With PBE0-D3(BJ), we obtain for gaseous BiMe a coordination bond length Bi-C, central atom to ligand of 2.258 angstrom, an intrinsic atomic orbital partial charge on the central bismuth of 0.21 e and a Q<sub>Bader</sub> of the central Bi of 0.29 e.

With DD-PBE0 on HSE06 geometries, we obtain for a B–vacancy defect pair (B<sub>Ge</sub>–Va<sub>Ge</sub>) in diamond-cubic germanium (Fd-3m) (at the measured lattice, charge 0, spin 1/2, about Cs symmetry, nucleus: Ge with 3 Ge at 2.45 to 2.47 Å, with the most spin) (remark: sensitive to the k-mesh) a net unpaired spin inside the atomic Voronoi polyhedron of 0.365 electrons.